DFT results

* AlMe2(OiPr) adsorbed on TiN(111), with a full layer of O in the places of the next N, molecular adsorption, coverage 1.08 nm⁻²: vdW-DF2 (remark: an idealized termination; a bond of the surface opens) shortest O_ads–Ti_surf bond distance 1.98 Å